First-principles data

According to r²SCAN, N on O's site in InGaZnO4 (P2/m) (Ga and Zn ordered in rows, charge -1, on the O site with 2 Ga at 1.90 Å and 2 Zn at 1.99 to 2.34 Å) (remark: such values missed their lab check) has an O 1s XPS binding energy shift from the pristine host (initial-state approximation, one atom 3.4 Å away from the defect center) of -0.34 eV.
At the transition-state theory on r2SCAN+rVV10 level, one triplet O2 molecule in densified non-crystalline SiO2 (remark: not checked against measurements; the glass is a bond-switching model; the search can miss sites where the gas takes an electron or reacts; uncertain by an order of magnitude or more; a real film may be far more permeable; in some cells a lower path may be missing) shows a log10 of the permeation coefficient in mol/(m·s·Pa) (low-pressure limit, 25 °C, median of 5 cells) of -42.0, a log10 of the permeation coefficient in mol/(m·s·Pa) (low-pressure limit, 200 °C, median of 5 cells) of -32.3, a log10 of the permeation coefficient in mol/(m·s·Pa) (low-pressure limit, 400 °C, median of 5 cells) of -27.3 and a log10 of the permeation coefficient in mol/(m·s·Pa) (low-pressure limit, 900 °C, median of 5 cells) of -22.2.